{"compound": "AlN (P63mc) with Sb on 2.78% of the N sites (1.3×10²¹ cm⁻³)", "system": "periodic array of neutral dopants, at the undoped r2SCAN lattice, no spin-orbit coupling", "method": "LAK on r2SCAN geometries", "remark": "not checked against measurements", "calculated band center of the Sb p-derived in-gap state above the valence band edge [eV]": 1.80, "calculated lower bound of the Sb p defect band in the gap, referenced to the VB edge [eV]": 1.53, "calculated top of the Sb p level in the gap, above the valence band edge [eV]": 2.16, "occupancy of the Sb p level in the band gap [%]": 100, "Sb-atom weight of the Sb p gap level [%]": 50}